Calculated properties

formula	symmetry	system	theory	average nearest-neighbor outward relaxation at the defect site [Å]	largest displacement magnitude among host-lattice atoms [Å]
Sc2InAl3N6	Amm2, #38	neutral V_N (site 5 of 6), supercell of 24 atoms	GGA-PBE	0.003	0.674